Simulation summary

formula  symmetry  theory  average Bader volume of Zr [Å3]  average Bader volume of Ti [Å3]  average Bader volume of Cu [Å3]  average Bader volume of Ge [Å3]
tetragonal ordered Zr0.5Ti0.5CuGe2  P4mm  r2SCAN  14.2  10.7  12.7  18.8